Calculated properties

- K7Nb8O24 (Pm-3m, no. 221): DFT-r2SCAN net spin moment 0.0 μB per atom
- Ni5Co3O8 (Im-3m, no. 229): r²SCAN+U net spin moment 0.0 μB per atom
- Ni3Si (I-4): DFT-r2SCAN net spin moment 0.0 μB per atom
- YPtAsO6 (P-31c, no. 163): DFT-r2SCAN net spin moment 0.0 μB per atom
- Ta2Nb2Pb2C3 (P-3m1): DFT-r2SCAN net spin moment 0.0 μB per atom
- NaCuS (P213, no. 198): DFT-PBEsol net spin moment 0.0 μB per atom
- YNi3P3 (I4/mmm): DFT-PBEsol net spin moment 0.0 μB per atom
- DyCo2Ga (Pmma): DFT-r2SCAN (remark: 4f moments left out; the magnetic order is undecided) net spin moment 0.0 μB per atom
- NaNbO3 (sodium metaniobate) (Pcca, no. 54): DFT-r2SCAN net spin moment 0.0 μB per atom
- IrZn2 (I4/mmm, no. 139): DFT-r2SCAN net spin moment 0.0 μB per atom
- Sr3Ge2As4 (P-1, no. 2): DFT-r2SCAN net spin moment 0.0 μB per atom
- perovskite YGaO3 (Pnma): r²SCANh net spin moment 0.0 μB per atom